Simulation summary

HSE06 (partly with r²SCAN force constants) + T-matrix and Boltzmann transport predicts that vanadium substituting for C in 4H-SiC (4H polytype, quasi-cubic (k) C site, neutral, 3 unpaired electrons, V relaxed off the site, like an interstitial beside a vacancy, 1e20 defects/cm³, averaged over directions) (remark: the same calculation in r2SCAN missed its lab check; leaves out scattering by the defect's spin or reorientation; from a small supercell, whose images affect the defect strongly) has a lattice thermal conductivity at 300 K (with only the defect's mass change) of 269 W/(m K) and a lattice thermal conductivity at 300 K (with only the defect's force-constant change) of 220 W/(m K).